* columbite titanium dioxide, titanium self-interstitial, in the growth that favours it most: r2SCAN with HSE06 band edges (remark: further charges may be stable) formation energy with Fermi level at valence band top (charge +4) -11.91 eV, formation energy with Fermi level at valence band top (charge +3) -8.89 eV, formation energy with Fermi level at valence band top (charge +2) -5.76 eV, formation energy with Fermi level at valence band top (charge +1) -2.29 eV
* lanthanum iridium oxide La6Ir2O (P21/c): r²SCAN states at Fermi level with spin-orbit coupling 0.73 per eV per atom, cohesive energy with spin-orbit coupling 5.42 eV/atom
* GeSeS (P21/c), antimony replacing germanium: r2SCAN+rVV10 with HSE06 band edges emission width at 300 K (hole capture at charge -1) 0.33 eV
* baddeleyite-type NbON (P21/c), C on O's site: r2SCAN with HSE06 band edges (remark: further charges may be stable) zero phonon line (electron capture at charge +3) 1.58 eV, relaxation energy (electron capture at charge +3) 0.98 eV, mean phonon energy (electron capture at charge +3) 26 meV, lower bound on the Huang Rhys factor (electron capture at charge +3) 38.0, classical barrier to nonradiative capture (electron capture at charge +3) 0.09 eV, emission peak if radiative (electron capture at charge +3) 0.60 eV
* Pd0.75Rh0.25Te (P63/mmc), substitutionally disordered alloy: r²SCAN volume 21.3 Å³/atom
* epsilon-silver vanadium oxide, fluorine replacing oxygen, site 4i at 0.18 0 0.02: HSE (remark: further charges may be stable) transition level above valence band (+1/0) 1.29 eV, transition level below conduction band (+1/0) 0.61 eV
* neodymium copper sulfide NdCuS2 (P21/c), vacant neodymium site, in the growth that favours it most: r2SCAN with HSE06 band edges formation energy with Fermi level at valence band top (charge +1) 2.82 eV, formation energy with Fermi level at valence band top (charge -1) 3.16 eV, formation energy with Fermi level at valence band top (charge -2) 4.05 eV, formation energy with Fermi level at valence band top (charge -3) 4.39 eV
* calcite-type zinc carbonate, oxygen self-interstitial: DD-RSH-CAM transition level above valence band (+2/+1) 1.26 eV, transition level below conduction band (+2/+1) 6.94 eV, transition level above valence band (+1/0) 1.61 eV, transition level below conduction band (+1/0) 6.59 eV, transition level above valence band (0/-1) 4.38 eV, transition level below conduction band (0/-1) 3.82 eV
* calcium palladium germanide Ca2Pd3Ge (R-3m), (01-12) surface, Ca termination above 2 Pd: r²SCAN work function 2.73 eV
* gallium nitride, Va_N migration, charge state +3: RPA+ on HSE06's orbitals (remark: not checked against measurements) migration barrier (one hop, over the shortest distance, 3.18 Å) 2.94 eV
* Sc2W3O12 (Pbcn), V on Sc's site: r2SCAN with HSE06 band edges zero phonon line (electron capture at charge +1) 3.02 eV, relaxation energy (electron capture at charge +1) 0.75 eV, mean phonon energy (electron capture at charge +1) 100 meV, lower bound on the Huang Rhys factor (electron capture at charge +1) 7.4, classical barrier to nonradiative capture (electron capture at charge +1) 1.74 eV, emission peak if radiative (electron capture at charge +1) 2.28 eV
* IGZO (P2/m), lithium replacing zinc neighboring a vacant gallium site, an ordered alloy: HSE (remark: the host may rearrange around Li_Zn–v_Ga(+1); Li_Zn–v_Ga can rearrange into a lower defect; the host may rearrange around v_Ga(0); v_Ga can rearrange into a lower defect) binding energy (positive if they attract) (Li_Zn(+1) + v_Ga(0) → Li_Zn–v_Ga(+1)) 2.19 eV